Calculated properties

Compound; Space group; Functional; Remark; Formation energy [eV per atom]; experiment
HgMgBi; P4/nmm; PBE; doubtful: it includes the strain energy of another functional's geometry; -0.1; -
HfTaC2; P4/nmm; revPBE; doubtful: it includes the strain energy of another functional's geometry; -0.8; -
GaAl2AsSb2; Cm; r2SCAN; doubtful: it includes the strain energy of another functional's geometry; -0.3; -
Zr2RuC; P6_3/mmc; RPBE; doubtful: it includes the strain energy of another functional's geometry; -0.5; -
NaTaAs2; R-3m; SevenNet-l3i5 (machine-learned potential); -; -0.5; -
vacancy-ordered double perovskite Rb2PtCl6; -; PBE; doubtful: it includes the strain energy of another functional's geometry; -1.3; formation enthalpy -1245.6 kJ/mol (298 K)
Ti2VC2N; I4mm; PBEsol; -; -1.1; -
BaAu2S2; I4/mmm; r2SCAN; -; -0.8; -